Simulation summary

r²SCAN gives monoclinic Ba<sub>8</sub>SrTe<sub>3</sub>O<sub>18</sub> (P2<sub>1</sub>/c, No. 14) a formation enthalpy of -2.51 eV per atom. PBE gives HfTiN (Cmmm) a formation enthalpy of -1.25 eV per atom. r²SCAN predicts that W2B (Cmcm) has a formation enthalpy of -0.24 eV per atom. When W2B (I4/mcm) is measured, the formation enthalpy is -87 kJ/mol (single crystal). r2SCAN+U+rVV10 predicts that 2H-BaNiO3 (P63/mmc) has a formation enthalpy of -1.89 eV per atom.